Task: estimate the r²SCAN result for the (110) surface of RuIr4Co3 [P4/mmm] (9.3 Å film) (remark: doubtful).
Answer: mean distance to the nearest neighbour 2.561 Å, distance between the film's outermost nuclei 7.557 Å and shortest distance between two atoms 2.536 Å

Task: estimate the r²SCAN result for the (11-20) surface of V2SnO6 [P-31m] (9.7 Å film).
Answer: mean distance to the nearest neighbour 1.837 Å, distance between the film's outermost nuclei 9.122 Å and shortest distance between two atoms 1.662 Å

Q: What does r²SCAN give for the (11-20) surface of Ta2Nb2C3 [R-3m] (7.8 Å film)?
A: The mean distance to the nearest neighbour is 2.096 Å, the distance between the film's outermost nuclei is 6.300 Å and the shortest distance between two atoms is 2.022 Å.

Task: estimate the r²SCAN result for the (100) surface of Pt2AuGa2 [P4/mbm] (11.1 Å film).
Answer: mean distance to the nearest neighbour 2.554 Å, distance between the film's outermost nuclei 9.647 Å and shortest distance between two atoms 2.482 Å

Q: What does HSE give for the (100) surface of Sr$_{2}$ZnPAs [P2$_{1}$/m] (21.1 Å thin film)?
A: The mean distance to the nearest neighbour is 2.602 Å, the distance between the film's outermost nuclei is 19.22 Å and the shortest distance between two atoms is 2.272 Å.

Task: estimate the GGA-PBEsol result for the (010) surface of HfTa5Mn6 [Cmmm] (12.9 Å film).
Answer: mean distance to the nearest neighbour 2.592 Å, distance between the film's outermost nuclei 10.77 Å and shortest distance between two atoms 2.560 Å

Task: estimate the r²SCAN+D3(BJ) result for a sheet of In3GaTeSe3 [Pm] (1 layer).
Answer: mean distance to the nearest neighbour 2.597 Å, height between the outermost atoms 5.357 Å, lattice constant a 4.035 Å and lattice constant b 6.972 Å

Task: estimate the r²SCAN result for the (001) surface of VP$_{4}$ [C2/m] (9.8 Å thin film).
Answer: mean distance to the nearest neighbour 2.177 Å, distance between the film's outermost nuclei 8.285 Å and shortest distance between two atoms 2.074 Å

Q: What does r²SCAN give for the (001) surface of Ti2ZnN [Cmcm] (4.1 Å film)?
A: The mean distance to the nearest neighbour is 2.193 Å, the distance between the film's outermost nuclei is 2.339 Å and the shortest distance between two atoms is 2.054 Å.

Task: estimate the r²SCAN result for the (11-20) surface of TiNb$_{3}$C$_{2}$P$_{2}$ [P3m1] (4.9 Å thin film).
Answer: mean distance to the nearest neighbour 2.215 Å, distance between the film's outermost nuclei 3.807 Å and shortest distance between two atoms 2.083 Å

Task: estimate the r²SCAN result for the (10-11) surface of Ta6Ni7 [R-3m] (12.3 Å film).
Answer: mean distance to the nearest neighbour 2.507 Å, distance between the film's outermost nuclei 11.59 Å and shortest distance between two atoms 2.368 Å

Task: estimate the GGA-PBEsol result for the (11-20) surface of ordered Rb$_{0.5}$Na$_{0.5}$HgBr$_{3}$ [R-3] (14.2 Å thin film).
Answer: mean distance to the nearest neighbour 2.699 Å, distance between the film's outermost nuclei 14.07 Å and shortest distance between two atoms 2.481 Å

Task: estimate the GGA-PBEsol result for a (001)-oriented slab of Y$_{2}$NiSi$_{2}$ (about 9 Å thick, orientation given in the ordered crystal's axes, with lutetium in place of the outermost yttrium).
Answer: mean distance to the nearest neighbour 2.560 Å, height between the outermost atoms 6.749 Å and distance from a replaced site to the nearest atom of the rest of the film 2.835 Å

Q: What does GGA-PBEsol give for the (001) surface of Fe$_{5}$Co$_{6}$Al [Immm] (11.9 Å thin film)?
A: The mean distance to the nearest neighbour is 2.391 Å, the distance between the film's outermost nuclei is 10.00 Å and the shortest distance between two atoms is 2.332 Å.

Task: estimate the rev-vdW-DF2 result for Ge$_{2}$BiTaO$_{6}$ [P1].
Answer: mean distance to the nearest neighbour 2.033 Å and mean distance from Ta to its 6 nearest neighbours 2.014 Å

Task: estimate the r²SCAN result for the (110) surface of BaZnIn4 [Cmcm] (4.5 Å film).
Answer: mean distance to the nearest neighbour 2.930 Å, distance between the film's outermost nuclei 3.432 Å and shortest distance between two atoms 2.740 Å